Within r2SCAN meta-GGA, As on Mg's site in MgZn7Se8 [F-43m] (an ordered alloy) is found to have a Bader charge of the As atom in charge state +2 of 0.64 e, a Bader charge of the As atom in charge state +1 of 0.65 e, a Bader charge of the As atom in charge state 0 of 0.42 e and a Bader charge of the As atom in charge state -1 of 0.20 e.